First-principles data

Within r2SCAN ΔSCF on r2SCAN+rVV10 geometries, an O atom (bonded to H and C) of intact adsorbed HCOOH on dried amorphous SiO2 surface with strained, exposed Si and a free OH density of 1.4 nm⁻² (surface concentration Γ = 0.69 nm⁻²) (remark: its lab check passed, but had no case like this; one small patch, and a learned potential made the glass; the surface is metastable, as it has a lower form; at best metastable, as a reacted form is lower; less sure, as electrons probably drifted into a level that the hole pulls down) is found to have a core-level O 1s binding energy (from the vacuum level of the adsorbate-free surface, calibrated to one measured line) of 542.60 eV, a core-level O 1s binding-energy shift (relative to the substrate's own line) of 4.43 eV and a final-state (screening) part of the O 1s shift (relative to the substrate's own line) of 0.71 eV.

Within r2SCAN ΔSCF on r2SCAN+rVV10 geometries, a surface O atom (bonded to 3 Hf; 1.7 Å below the surface's top heavy atom; one of 3 alike) of hydroxylated monoclinic HfO2(-111), with 2.3 terminal OH and 2.3 bridging OH per nm² (remark: its lab check passed, but had no case like this) is found to have a core-level O 1s binding energy (from the vacuum level, calibrated to one measured line) of 535.11 eV, a core-level O 1s binding-energy shift (relative to the substrate's own line) of -0.09 eV, an initial-state part of the O 1s shift (relative to the substrate's own line) of -0.23 eV and a final-state (screening) part of the O 1s shift (relative to the substrate's own line) of 0.14 eV.

A surface O atom (bonded to 3 Al; accepting an H bond from O; 2.9 Å below the adsorbate-free surface's top heavy atom) beside intact adsorbed SiH2 on OH-terminated amorphous Al2O3 (7.2 OH nm⁻²) (surface concentration Γ = 0.90 nm⁻²) was studied in r2SCAN ΔSCF on r2SCAN+rVV10 geometries (remark: its lab check passed, but had no case like this; one small patch, and a learned potential made the glass; the surface is metastable, as it has a lower form; at best metastable, as a reacted form is lower; a bond of the surface opens), where its core-level O 1s binding energy (from the vacuum level of the adsorbate-free surface, calibrated to one measured line) equals 535.98 eV, its core-level O 1s binding-energy shift (relative to the substrate's own line) equals -0.05 eV, its initial-state part of the O 1s shift (relative to the substrate's own line) equals -0.11 eV and its final-state (screening) part of the O 1s shift (relative to the substrate's own line) equals 0.06 eV.

A surface O atom (bonded to Zn and Ga, and to Al of the adsorbate; 0.6 Å below the adsorbate-free surface's top heavy atom) beside the adsorbed product of the step O-AlMe(OiPr)* + H2O → O-Al(OH)(OiPr)* + CH4 (earlier: AlMe2(OiPr) monomer binds at O-H and loses Me as CH4) on OH-terminated amorphous InGaZnO4 (6.9 OH nm⁻²) (surface concentration Γ = 0.86 nm⁻²) was studied in HSE06 ΔSCF on r2SCAN+rVV10 geometries (remark: its lab check passed, but had no case like this; one small patch, and a learned potential made the glass; the surface is metastable, as it has a lower form; the product may have lower forms), where its core-level O 1s binding energy (from the vacuum level of the adsorbate-free surface, calibrated to one measured line) equals 535.10 eV and its core-level O 1s binding-energy shift (relative to the substrate's own line) equals 0.56 eV.

Within HSE06 ΔSCF on r2SCAN+rVV10 geometries, an O atom (in ClMoO2; bonded to Mo, and to Zr of the surface; one of 2 alike) of the adsorbed product of the step O-H* + MoO2Cl2 → O-MoO2Cl* + HCl on hydroxylated monoclinic ZrO2(-111), with 4.5 bridging OH per nm² (coverage 0.75 per nm²) (remark: its lab check passed, but had no case like this; the product may have lower forms) is found to have a core-level O 1s binding energy (from the vacuum level of the adsorbate-free surface, calibrated to one measured line) of 535.54 eV and a core-level O 1s binding-energy shift (relative to the substrate's own line) of 0.90 eV.

Within r2SCAN ΔSCF on r2SCAN+rVV10 geometries, an O atom (bonded to H and C) of intact adsorbed acetylacetone (enol) on unpassivated silicon (100) in the p(2×2) tilted-dimer structure (surface concentration Γ = 0.85 nm⁻²) (remark: at best metastable, as a reacted form is lower) is found to have a core-level O 1s binding energy (from the vacuum level of the adsorbate-free surface, calibrated to one measured line) of 537.04 eV.